Computed values

PbGa2UCl8 (P2/m); r2SCAN+rVV10 shifted to the HSE06 gap; refractive index at long wavelengths: 1.91; electronic permittivity: 3.66; refractive index at 589 nm: 1.98; birefringence at long wavelengths: 0.123; birefringence at 589 nm: 0.151; onset of direct absorption at 1 per μm: 2.99 eV
SrPbI4 (P2/m); r2SCAN shifted to the HSE06 gap + spin-orbit coupling; refractive index at long wavelengths: 2.21; electronic permittivity: 4.87; refractive index at 589 nm: 2.38; birefringence at long wavelengths: 0.067; birefringence at 589 nm: 0.105; Abbe number: 8.0
Cu2MgSi4O12 (P-1); r2SCAN shifted to the HSE06 gap; refractive index at long wavelengths: 1.95; electronic permittivity: 3.79; refractive index at 589 nm: 2.09; birefringence at long wavelengths: 0.452; birefringence at 589 nm: 0.616; Abbe number: 6.2
LiAg4F7 (P1); r2SCAN shifted to the HSE06 gap; refractive index at long wavelengths: 2.27; electronic permittivity: 5.14; refractive index at 589 nm: 3.51; birefringence at long wavelengths: 0.739; birefringence at 589 nm: 3.523; onset of direct absorption at 1 per μm: 1.76 eV
(NH4)2InF5 (C2/c); r2SCAN+rVV10 shifted to the HSE06 gap; refractive index at long wavelengths: 1.43; electronic permittivity: 2.05; refractive index at 589 nm: 1.44; birefringence at long wavelengths: 0.017; birefringence at 589 nm: 0.017; Abbe number: 87
InNpSnCl6 (P-31c); r2SCAN+rVV10 shifted to the HSE06 gap; refractive index at long wavelengths: 1.88; electronic permittivity: 3.54; refractive index at 589 nm: 1.93; birefringence at long wavelengths: 0.073; birefringence at 589 nm: 0.082; Abbe number: 24
Rb2GaWF6 (Fm-3m); r2SCAN+U shifted to the HSE06 gap; refractive index at long wavelengths: 1.68; electronic permittivity: 2.82; refractive index at 589 nm: 1.73; Abbe number: 18; onset of direct absorption at 1 per μm: 3.50 eV; calculated onset above band gap: 0.06 eV
RhSnSbO6 (P42nm); r2SCAN shifted to the HSE06 gap; refractive index at long wavelengths: 2.16; electronic permittivity: 4.67; refractive index at 589 nm: 2.23; birefringence at long wavelengths: 0.183; birefringence at 589 nm: 0.205; Abbe number: 22
AgMnPaS4 (Imma); r2SCAN shifted to the HSE06 gap; refractive index at long wavelengths: 2.68; electronic permittivity: 7.20; refractive index at 589 nm: 3.28; birefringence at long wavelengths: 0.159; birefringence at 589 nm: 0.337; onset of direct absorption at 1 per μm: 2.04 eV
C14H4Cl2N2O6 (P2_1/c); r2SCAN+rVV10 shifted to the HSE06 gap; refractive index at long wavelengths: 1.93; electronic permittivity: 3.73; refractive index at 589 nm: 2.03; birefringence at long wavelengths: 0.395; birefringence at 589 nm: 0.468; Abbe number: 11
Ba3GeI2 (Fddd); r2SCAN+rVV10 shifted to the HSE06 gap; refractive index at long wavelengths: 2.97; electronic permittivity: 8.84; refractive index at 589 nm: 2.49; birefringence at long wavelengths: 0.078; birefringence at 589 nm: 0.347; onset of direct absorption at 1 per μm: 0.71 eV
PZO (R-3); r2SCAN shifted to the HSE06 gap + spin-orbit coupling; refractive index at long wavelengths: 2.18; electronic permittivity: 4.77; refractive index at 589 nm: 2.27; birefringence at long wavelengths: 0.095; birefringence at 589 nm: 0.102; Abbe number: 19 [experiment: PbZrO3 (Pbam): refractive index = 2.18 (at 589 nm, middle principal value), electronic permittivity = 4.8]
K4RaU3O12 (R-3m); r2SCAN shifted to the HSE06 gap; refractive index at long wavelengths: 1.91; electronic permittivity: 3.65; refractive index at 589 nm: 1.96; birefringence at long wavelengths: 0.023; birefringence at 589 nm: 0.024; Abbe number: 26
SrLaPSe (R3m); r2SCAN+rVV10 shifted to the HSE06 gap; refractive index at long wavelengths: 2.71; electronic permittivity: 7.33; refractive index at 589 nm: 3.37; birefringence at long wavelengths: 0.101; birefringence at 589 nm: 0.014; onset of direct absorption at 1 per μm: 1.86 eV
K2PdF6 (P-3m1); r2SCAN shifted to the HSE06 gap; refractive index at long wavelengths: 1.63; electronic permittivity: 2.66; refractive index at 589 nm: 1.66; birefringence at long wavelengths: 0.045; birefringence at 589 nm: 0.049; Abbe number: 34
K2NiWO2(PO4)2 (P4_12_12); r2SCAN+U shifted to the HSE06 gap; refractive index at long wavelengths: 1.75; electronic permittivity: 3.07; refractive index at 589 nm: 1.79; birefringence at long wavelengths: 0.042; birefringence at 589 nm: 0.048; Abbe number: 30
Sr3ScCrO6 (R-3c); r2SCAN+U shifted to the HSE06 gap; refractive index at long wavelengths: 1.95; electronic permittivity: 3.80; refractive index at 589 nm: 1.99; birefringence at long wavelengths: 0.108; birefringence at 589 nm: 0.123; Abbe number: 37
Nd3O3(PO4) (C2/m); r2SCAN shifted to the HSE06 gap; refractive index at long wavelengths: 1.82; electronic permittivity: 3.32; refractive index at 589 nm: 1.85; birefringence at long wavelengths: 0.054; birefringence at 589 nm: 0.059; Abbe number: 50
Cs2TlSbCl6 (Fm-3m); r2SCAN shifted to the HSE06 gap + spin-orbit coupling; refractive index at long wavelengths: 2.10; electronic permittivity: 4.43; refractive index at 589 nm: 2.34; onset of direct absorption at 1 per μm: 1.36 eV; calculated onset above band gap: 0.14 eV; onset of direct absorption at 10 per μm: 2.62 eV
MgV3(P2O7)2 (P2_1/c); r2SCAN+U shifted to the HSE06 gap; refractive index at long wavelengths: 1.74; electronic permittivity: 3.02; refractive index at 589 nm: 1.76; birefringence at long wavelengths: 0.023; birefringence at 589 nm: 0.027; Abbe number: 51
C18H14MnN8O4 (P-1); r2SCAN+rVV10 shifted to the HSE06 gap; refractive index at long wavelengths: 1.70; electronic permittivity: 2.90; refractive index at 589 nm: 1.75; birefringence at long wavelengths: 0.373; birefringence at 589 nm: 0.421; Abbe number: 22
C4H11NO4 (Pca21); r2SCAN+rVV10 shifted to the HSE06 gap; refractive index at long wavelengths: 1.55; electronic permittivity: 2.41; refractive index at 589 nm: 1.56; birefringence at long wavelengths: 0.079; birefringence at 589 nm: 0.083; Abbe number: 72
YCoTeO6 (P-31c); r2SCAN+U shifted to the HSE06 gap; refractive index at long wavelengths: 1.99; electronic permittivity: 3.96; refractive index at 589 nm: 2.03; birefringence at long wavelengths: 0.087; birefringence at 589 nm: 0.098; Abbe number: 33
C7H5ClN2O (P2_1/c); r2SCAN+rVV10 shifted to the HSE06 gap; refractive index at long wavelengths: 1.85; electronic permittivity: 3.42; refractive index at 589 nm: 1.91; birefringence at long wavelengths: 0.495; birefringence at 589 nm: 0.567; Abbe number: 20
Bi2TeSe2 (R3m); r2SCAN+rVV10 shifted to the HSE06 gap; refractive index at long wavelengths: 4.34; electronic permittivity: 18.8; refractive index at 589 nm: 5.92; birefringence at long wavelengths: 0.258; birefringence at 589 nm: 0.983; onset of direct absorption at 1 per μm: 1.11 eV
KGaP4O12 (C2/m); r2SCAN shifted to the HSE06 gap; refractive index at long wavelengths: 1.53; electronic permittivity: 2.33; refractive index at 589 nm: 1.53; birefringence at long wavelengths: 0.017; birefringence at 589 nm: 0.017; Abbe number: 82
Na2ThTe3 (C2/m); r2SCAN+rVV10 shifted to the HSE06 gap; refractive index at long wavelengths: 2.58; electronic permittivity: 6.68; refractive index at 589 nm: 2.92; birefringence at long wavelengths: 0.119; birefringence at 589 nm: 0.195; onset of direct absorption at 1 per μm: 2.68 eV
CH5N7O3 (C2/c); r2SCAN+rVV10 shifted to the HSE06 gap; refractive index at long wavelengths: 1.67; electronic permittivity: 2.80; refractive index at 589 nm: 1.70; birefringence at long wavelengths: 0.212; birefringence at 589 nm: 0.225; Abbe number: 40
Na2PHS4 (Pmn2_1); r2SCAN+rVV10 shifted to the HSE06 gap; refractive index at long wavelengths: 1.93; electronic permittivity: 3.73; refractive index at 589 nm: 1.99; birefringence at long wavelengths: 0.037; birefringence at 589 nm: 0.039; Abbe number: 21
FrLi3S2 (C2/m); r2SCAN shifted to the HSE06 gap; refractive index at long wavelengths: 1.95; electronic permittivity: 3.81; refractive index at 589 nm: 2.02; birefringence at long wavelengths: 0.031; birefringence at 589 nm: 0.041; Abbe number: 20
Ba5PuN4F2 (Amm2); r2SCAN shifted to the HSE06 gap; refractive index at long wavelengths: 2.36; electronic permittivity: 5.57; refractive index at 589 nm: 2.65; birefringence at long wavelengths: 0.055; birefringence at 589 nm: 0.160; onset of direct absorption at 1 per μm: 2.15 eV
AgVS2 (P-6m2); r2SCAN shifted to the HSE06 gap; refractive index at long wavelengths: 4.32; electronic permittivity: 18.7; refractive index at 589 nm: 3.01; birefringence at long wavelengths: 0.459; birefringence at 589 nm: 0.911; onset of direct absorption at 1 per μm: 0.58 eV